We ran MACE-MPA-0 (machine-learned potential) on CuAu-ordered GaAs0.5Sb0.5 (-1.2% (001) biaxial strain) (remark: without LO-TO splitting) and found that its highest zone-center phonon frequency is 230 cm-1. When Zn4SnSiO8 (F-43m) is calculated with SevenNet-0+D3(BJ) (machine-learned potential) (remark: without LO-TO splitting), the highest zone-center phonon frequency is 752 cm-1. When LiZnF3 (Pnma, orthorhombic) is calculated with LDA (remark: without LO-TO splitting), the highest zone-center phonon frequency is 531 cm-1. When Ni3HgC (Pm-3m) is calculated with PET-OMat-S (machine-learned potential) (remark: without LO-TO splitting), the highest zone-center phonon frequency is 478 cm-1.